TlAgSe (Pnma) was studied in HSE06+D3, where its computed least direct gap equals 1.00 eV, its density equals 9.33 g/cm³ and its energy above competing phases equals -21 meV/atom. Experimentally, it has a density of 8.93 g/cm³ (TiNiSi type, X-ray diffraction).
Within HSE06 hybrid DFT, Cs2ZnF4 (I4/mmm) is found to have a computed least direct gap of 7.99 eV.